Computed values

TM predicts that a (100)-oriented surface of In5GaSb6 [#5] (film 6.8 angstroms in thickness) has an electron affinity χ of 4.32 eV. PBEsol+U+SOC gives SrFeRuO6 [#149] a magnetization M of 0.44 μB/atom. HISS gives Hf_Ti in TiV5W2 [#139] (1 out of 4) an electronic density of states near the Fermi level (within about 0.4 eV) of 0.850 states/eV per atom. r²SCAN predicts that Cd substituting for Zn (site 1 of 3) in Mg2Zn5O7 [C2/m] (1 in 15) has a cell length a of 10.02 angstrom, a unit cell dimension b of 3.021 angstrom, a cell length c of 9.083 angstrom, a mean distance between the dopant and its 6 nearest neighbours of 2.254 angstrom and a per-atom volume change ΔV/V0 of 1.761 %. LDA predicts that CaSnZn2O4 [#25] (remark: doubtful: it relaxed to a cell whose proportions differ from the given one's by over 8%) has a V/N of 15.0 Å^3/atom. r²SCAN predicts that neutral He_i in Nb14WRh [#65] (vs. pure elements, 32 atoms/cell) has a formation enthalpy of 3.25 eV. HSE06 predicts that a (100)-oriented surface of trizinc diantimonide [#2] (film 12.7 angstroms in thickness) has an electron affinity χ of 3.84 eV. EAM (force field) gives Pt5Ag [Cmmm] a V/N of 15.1 Å^3/atom. HISS predicts that the (100) surface of SrMoNiP2 [I-4m2] (3.9 Å film) (remark: doubtful: differences from other cells or methods may come from unequal k-meshes, smearings or other settings) has a max. atomic spin moment ms of 1.611 Bohr magnetons. HSE06 predicts that LiTl2FeF6 [#225] has a calculated width of the largest electronic gap close to EF of 3.460 eV, a calculated energy gap between occupied and unoccupied states of 3.460 eV and a max. atomic spin moment ms of 4.268 Bohr magnetons. r²SCAN gives a (010)-oriented surface of TiTaW2 [#44] (film 6.8 angstroms in thickness) a surface energy σ of 2.89 J/m². r²SCAN+D3(BJ) predicts that Na_Si in hexagonal yttrium disilicide (6.25% Na doping) (remark: doubtful) has an electronic density of states near the Fermi level (within about 0.4 eV) of 0.456 states/eV per atom. r²SCAN predicts that a (110)-oriented surface of BaCaZn [#107] (film 13.6 angstroms in thickness) has a surface energy σ of 0.45 J/m². r²SCAN predicts that a (100)-oriented surface of LaTiIr2Ga [#119] (film 8.1 angstroms in thickness) has an electronic density of states near the Fermi level (within about 0.2 eV) of 0.862 states/eV per atom. AM05 gives neutral v_Sn (next to 6 Te) in Sn3Ge3STe5 [#1] (vs. pure elements, 24 atoms/cell) (remark: doubtful: it includes the strain energy of another functional's geometry) a formation enthalpy of 0.55 eV. sX-LDA gives a (010)-oriented surface of Ga3AlAs2Sb2 [#8] (film 10.5 angstroms in thickness) an ionization potential (IP) of 5.24 eV. r²SCAN predicts that Nb3Ti5C8 [#160] has a cell length a of 3.108 angstrom and a cell length c of 60.71 angstrom. MACE-MPA-0 (machine-learned potential) predicts that Ti2NbMoFe2 [#12] has a V/N of 15.2 Å^3/atom. HSE06 gives Sr2Sn3O8 [#12] a ΔEf of -2.14 eV/atom. r²SCAN gives a neutral In-on-P antisite (site 5 of 5) in In2Al6P5As3 [P3m1] (48-atom cell, from the pure elements) a formation enthalpy of 4.08 eV. r²SCAN+D3(BJ)-ATM gives a neutral In vacancy (4-fold site) in CuBiIn4Se8 [R3m] (28-atom cell, from the pure elements) a formation enthalpy of 2.96 eV. HSE06 gives Ge_Si in Sc3SiTe2 [#12] (1 out of 6) an electronic density of states near the Fermi level (within about 0.4 eV) of 0.327 states/eV per atom. PET-OMAD-S (machine-learned potential) predicts that a (100)-oriented surface of Nb6Mo [#12] (film 5.1 angstroms in thickness) has a surface energy σ of 2.45 J/m². HSE06 predicts that TaPd2Au [Fmmm] has an electronic density of states near the Fermi level (within about 0.4 eV) of 0.468 states/eV per atom, a G_VRH of 75.62 GPa, an aggregate Young's modulus Y (VRH) of 203.8 GPa, a νH of 0.347, a polycrystalline P-wave velocity of 4.552 km/s and a transverse wave speed cT in a polycrystalline solid of 2.202 km/s. TM predicts that Ge_Te in zinc telluride [#181] (1 out of 12) has a calculated width of the largest electronic gap close to EF of 0.601 eV and a calculated energy gap between occupied and unoccupied states of 0.000 eV. Experiment gives undoped ZnTe (phase not stated) a band gap of 2.26 eV (300 K, direct; zincblende and wurtzite not distinguished). TM gives a (100)-oriented surface of CaAu2Si2 [#139] (film 8.6 angstroms in thickness) (remark: doubtful: it includes the strain energy of another functional's geometry) a surface energy σ of 1.16 J/m². HSE06 gives a (100)-oriented surface of Mg2LaPd2 [#139] (film 10.3 angstroms in thickness) a work function φ of 3.42 eV. HSE06 gives a (100)-oriented surface of LiRuO3 [#62] (film 10.3 angstroms in thickness) (remark: doubtful: it includes the strain energy of another functional's geometry) a surface energy σ of 0.53 J/m². HSE06 gives Al_Zn (site 2 of 2) in CdZn2S3 [#186] (1 out of 16) (remark: doubtful) a total magnetization of the cell of 0.000 Bohr magnetons and a max. atomic spin moment ms of 0.000 Bohr magnetons. optB86b-vdW gives a (001)-oriented surface of AuAsTe [#12] (film 11.8 angstroms in thickness) (remark: doubtful) an electronic density of states near the Fermi level (within about 0.2 eV) of 0.361 states/eV per atom. r²SCAN predicts that Ni substituting for Mg (11-fold site) in Mg9Si5 [P63/m] (1 in 18) has an energy of substitution of 0.97 eV. r²SCAN+rVV10 predicts that neutral Rh_Fe in BaFeRhP2 [#119] (vs. pure elements, 25 atoms/cell) (remark: doubtful: it includes the strain energy of another functional's geometry) has a formation enthalpy of -1.16 eV.